## amorphous (SiO2)0.747(BaO)0.2(P2O5)0.053
r²SCAN+rVV10 results
remark: a learned potential made the glass
density: 3.115 g/cm³
Young's modulus: 58.5 GPa
mean coordination of the cations: 4.70
mean bond length: 1.986 Å
formation energy: -2.99 eV/atom

## amorphous C60H40 (mass density 2.467 g cm⁻³)
r²SCAN with HSE06's shift results
remark: a learned potential made the glass; this method failed a lab check: refractive index
refractive index at 633 nm: 2.896

## amorphous Al0.74Si0.26O1.375N0.17
r²SCAN+rVV10 results
remark: a learned potential made the glass
density: 3.002 g/cm³
Young's modulus: 147 GPa
mean coordination of the cations: 4.36
mean bond length: 1.775 Å
formation energy: -2.91 eV/atom

## amorphous Hf0.36Al0.29Zr0.23Si0.12O1.565N0.193
r²SCAN with HSE06's shift results
remark: a learned potential made the glass
theoretical Tauc gap: 4.54 eV
refractive index at 633 nm: 2.021

## amorphous (SnO2)0.659(In2O3)0.136(MgO)0.205
r²SCAN+rVV10 results
remark: a learned potential made the glass
density: 6.267 g/cm³
Young's modulus: 127 GPa
mean coordination of the cations: 5.75
mean bond length: 2.089 Å
formation energy: -1.93 eV/atom

## amorphous Ge11Sb25Te64
r²SCAN with HSE06's shift results
remark: a learned potential made the glass; this method failed a lab check: Tauc gap, between like materials
theoretical Tauc gap: 0.584 eV

## amorphous Si89Y11 oxynitride with 62% N
r²SCAN with HSE06's shift results
remark: a learned potential made the glass
theoretical Tauc gap: 4.66 eV
refractive index at 633 nm: 1.886

## amorphous (In2O3)0.403(ZnO)0.288(MgO)0.273(Ga2O3)0.036
r²SCAN+rVV10 results
remark: a learned potential made the glass
density: 6.050 g/cm³
Young's modulus: 114 GPa
mean coordination of the cations: 5.14
mean bond length: 2.100 Å
formation energy: -1.93 eV/atom

## Co66Y20Hf14 glass
r²SCAN results
remark: a learned potential made the glass
density: 8.473 g/cm³
mean coordination: 12.1
mean bond length: 2.811 Å
formation energy: -0.0284 eV/atom

## amorphous Hf63Al37 oxide
r²SCAN+rVV10 results
remark: a learned potential made the glass
density: 7.641 g/cm³
Young's modulus: 154 GPa
mean coordination of the cations: 5.69
mean bond length: 2.018 Å
formation energy: -3.56 eV/atom

## amorphous Si66H28N6 (mass density 2.152 g cm⁻³)
r²SCAN results
remark: a learned potential made the glass
static dielectric constant: 13.8

## amorphous B63H27N10 (mass density 2.387 g cm⁻³)
r²SCAN+rVV10 results
remark: a learned potential made the glass
Young's modulus: 331 GPa
mean coordination: 5.57
mean bond length: 1.722 Å
formation energy: 0.00397 eV/atom
pressure: 20 GPa

## amorphous Si52C38N10 (at.%, mass density 2.371 g cm⁻³)
r²SCAN+rVV10 results
remark: a learned potential made the glass
Young's modulus: 178 GPa
mean bond length: 1.932 Å
formation energy: 0.105 eV/atom
pressure: -8.1 GPa

## amorphous Hf51Ti32Sr17 oxide
r²SCAN+rVV10 results
remark: a learned potential made the glass
density: 6.863 g/cm³
Young's modulus: 109 GPa
mean coordination of the cations: 6.28
mean bond length: 2.157 Å
formation energy: -3.57 eV/atom

## amorphous (SiO2)0.795(B2O3)0.151(Li2O)0.054
r²SCAN with HSE06's shift results
remark: a learned potential made the glass
theoretical Tauc gap: 7.66 eV
refractive index at 633 nm: 1.486

## amorphous Ge31As22Se21S26
r²SCAN with HSE06's shift results
remark: a learned potential made the glass; this method failed a lab check: Tauc gap, between like materials
theoretical Tauc gap: 1.29 eV

## amorphous (In2O3)0.418(SnO2)0.34(GeO2)0.241
r²SCAN with HSE06's shift results
remark: a learned potential made the glass
refractive index at 633 nm: 2.078

## amorphous Ge19Te26.7Se54.3
HSE06 results
remark: a learned potential made the glass
theoretical gap without tail states: 1.90 eV

## amorphous Ge35Sb26S39
r²SCAN+rVV10 results
remark: a learned potential made the glass
density: 4.356 g/cm³
Young's modulus: 32.8 GPa
mean coordination: 2.99
mean bond length: 2.484 Å
formation energy: -0.0902 eV/atom

## amorphous (SnO2)0.72(SiO2)0.17(WO3)0.11
r²SCAN with HSE06's shift results
remark: a learned potential made the glass
theoretical Tauc gap: 3.17 eV
refractive index at 633 nm: 1.964

## amorphous Si63H37 (mass density 1.832 g cm⁻³)
r²SCAN+rVV10 results
remark: a learned potential made the glass
Young's modulus: 55.0 GPa
mean coordination: 3.99
mean bond length: 2.349 Å
formation energy: 0.179 eV/atom
pressure: 0.39 GPa

## amorphous Ta56Si35Hf9 oxide
r²SCAN results
remark: a learned potential made the glass
static dielectric constant: 11.0

## amorphous Al0.5Hf0.5O0.968N0.521
r²SCAN with HSE06's shift results
remark: a learned potential made the glass
theoretical Tauc gap: 3.88 eV
refractive index at 633 nm: 2.142

## amorphous Si83Al17 oxide
r²SCAN results
remark: a learned potential made the glass
static dielectric constant: 4.25

## amorphous La0.39Si0.39Ta0.22O1.322N0.395
a learned potential results
density: 5.575 g/cm³
number density: 69.31 atoms/nm³
mean coordination of the cations: 5.647

## amorphous Si0.58Al0.33Sr0.09O1.122N0.415
r²SCAN+rVV10 results
remark: a learned potential made the glass
density: 2.976 g/cm³
Young's modulus: 120 GPa
mean coordination of the cations: 4.35
mean bond length: 1.867 Å
formation energy: -2.53 eV/atom

## amorphous Hf54Si24Al11Ti11 oxide
r²SCAN results
remark: a learned potential made the glass
static dielectric constant: 12.8

## amorphous Hf51Si38Al11 oxide
r²SCAN+rVV10 results
remark: a learned potential made the glass
density: 5.998 g/cm³
Young's modulus: 103 GPa
mean coordination of the cations: 5.11
mean bond length: 1.929 Å
formation energy: -3.34 eV/atom

## amorphous (HfO2)0.561(Al2O3)0.23(Ta2O5)0.209
r²SCAN results
remark: a learned potential made the glass
static dielectric constant: 16.7

## Co73Ta8P19 glass
r²SCAN results
remark: a learned potential made the glass
density: 9.256 g/cm³
mean coordination: 12.0
mean bond length: 2.513 Å
formation energy: -0.147 eV/atom

## amorphous Al0.6Si0.4O1.016N0.456
r²SCAN results
remark: a learned potential made the glass
static dielectric constant: 8.16

## amorphous (In2O3)0.482(Ga2O3)0.336(GeO2)0.182
r²SCAN results
remark: a learned potential made the glass
static dielectric constant: 13.6